Calculated properties

| Crystal | Space group | Case | Functional | Surface energy per unit area [J/m2] |
|---|---|---|---|---|
| BiNi(100) | Cmcm | 7.4 Å thick | r2SCAN+rVV10 | 1.1 |